According to B2GP-PLYP-D3(BJ)//ωB97X-D3(BJ), H⁺ fragment ion production via e⁻ + GaH₂Br → GaHBr + H⁺ + 2e⁻ in the gas phase (remark: not checked against measurements) has a thermochemical threshold energy at 0 K of 16.79 eV.